Calculated properties

1. amorphous SiO2 with 4.1 OH/nm², reaction [C4H11O2Si]* + Mo(CO)6 → [C4H11O2Si]Mo(CO)5* + CO at a full inhibitor layer of butyltrihydroxysilane (bound by Si(nBu)(OH)3 + H* → SiC4H11O2* + H2O; 2.8 per nm²), in-plane cell area 1.45 nm²: HSE06-D3(BJ)//r2SCAN+rVV10 (remark: not checked against measurements; an unconfirmed saddle; one patch of a glass that a learned potential made; the slab has a lower form) ETS − E(separated reactants) 0.77 eV, ETS − EIS, with the adsorbed state as initial state (IS) 1.48 eV
2. the Σ83 (119)[1-10] symmetric tilt grain boundary in rock-salt HfN: RPBE (remark: not checked against measurements; may depend on the cell's size) GB energy 1.550 J m⁻²